First-principles data

O6 V1 Y3 [R-3] by r²SCAN+U -> gap slope with pressure 2.4 meV/GPa, calculated gap slope with log volume -0.39 eV, calculated least direct gap slope with log volume -0.49 eV, log moment slope with log volume 0.11, hydrostatic bulk modulus 158 GPa
BaFeO4 [Pnma] by r²SCAN+U -> gap slope with pressure -13.3 meV/GPa, calculated gap slope with log volume 0.74 eV, calculated least direct gap slope with log volume 0.63 eV, log moment slope with log volume 0.10, hydrostatic bulk modulus 55.5 GPa